{"formula": "W6Ta", "sg": "Fmmm, no. 69", "case": "(010)-plane biaxial strain: +2%", "xc": "DFT-PBE", "average volume per atom [A^3/atom]": 16.7}
{"formula": "InGa3TeSe3", "sg": "P3m1", "case": "+1.5% biaxial strain in the (0001) plane, other dimensions held", "xc": "DFT (LDA)", "remark": "doubtful: the gap is so narrow that the bands may be crossed or inverted", "computed energy gap [eV]": 0.07}